{"compound": "low-density amorphous structure of InGaZnO4 at 5.24 grams per cubic centimetre", "system": "Ga atom (with a share of the trapped electrons; neighbours O at 1.87, 1.87 and 1.93 Å; nearest metal Zn at 2.32 Å; 3.42 Å from the defect) at an O vacancy holding one H (charge -1; as H on metal; the missing O was bonded to 1 In and 2 Zn; nearest metals Zn at 1.9 Å, In at 2.4 Å, Zn at 2.8 Å, Ga at 3.2 Å and Ga at 3.4 Å)", "method": "LAK ΔSCF on r2SCAN geometries", "remark": "not checked against measurements; a learned potential made the glass; metals trap two of the electrons, and in HSE06 such forms are almost never as stable as charge +1; without the cell's charged background, about 0.2 eV higher per unit of positive charge", "Ga 2p core-level binding energy shift relative to the Ga average in the defect-free film [eV]": -0.83}
{"compound": "β-Ga2O3", "space_group": "No. 12", "system": "selenium replacing oxygen, charge 0, on the O site with 3 Ga at 1.84 to 1.94 Å, atom: Ga with 3 O at 1.82 to 1.85 Å and 1 Se at 2.27 Å, 2.3 Å from the defect", "method": "PBEsol ΔSCF on r2SCAN geometries", "remark": "such values missed their lab check, which had only other elements", "Ga 2p binding energy shift with respect to the corresponding site in the pristine bulk [eV]": 0.07, "ΔEB(Ga 2p) relative to the perfect-crystal Ga site average [eV]": 0.13}